DFT results

CoNi3Al4 (P4/mmm), Au substituting for Co, 1 in 8
functional: r2SCAN+rVV10
substitution energy: 1.04 eV

Ge2Si5Sn5 (P3m1, No. 156), point defect Al_Si (site 5 of 5), 1 in 15
functional: PET-MAD-S 1.6 (machine-learned potential)
substitution energy: -0.30 eV

BPt3 (P6322, No. 182), point defect C_B, 1 in 6
functional: WC
remark: doubtful: it includes the strain energy of another functional's geometry
substitution energy: 2.16 eV

MgTiZn6 (P4/mmm, No. 123), point defect Cd_Mg, 1 in 4
functional: r2SCAN+SOC
remark: doubtful: it includes the strain energy of another functional's geometry
substitution energy: 0.51 eV

ordered Ga0.5Al0.5As (P-3m1, No. 164), point defect Zn_Ga, 1 in 9
functional: r2SCAN+SOC
remark: doubtful: it includes the strain energy of another functional's geometry
substitution energy: 0.13 eV

AsGeLa2Ni2 (P-6m2, No. 187), point defect In_Ge, 1 in 4
functional: PBEsol
substitution energy: 1.49 eV

AsGa3P2 (P3m1, No. 156), point defect Cd_Ga (site 4 of 6), 1 in 18
functional: r2SCAN
substitution energy: 1.30 eV

CdO4SiZn (Cm, No. 8), point defect In_Zn (3-fold site), 1 in 4
functional: r2SCAN+D3(BJ)-ATM
substitution energy: 1.56 eV

L12 Rh3Ti, point defect Au_Rh, 1 in 24
functional: vdW-DF-cx
remark: doubtful: it includes the strain energy of another functional's geometry
substitution energy: 0.23 eV

Cs3GaP2 (P21/c, No. 14), point defect Cd_Ga (site 1 of 2), 1 in 8
functional: HSE06
remark: doubtful: it includes the strain energy of another functional's geometry
substitution energy: 1.69 eV

Hf3TiSe6Te2 (P2/m), I substituting for Se (next to 3 Hf), 1 in 24
functional: r2SCAN+D3(BJ)
substitution energy: 0.43 eV

rock-salt YP (Fm-3m), S substituting for P, 1 in 16
functional: PET-OMat-S (machine-learned potential)
substitution energy: -1.45 eV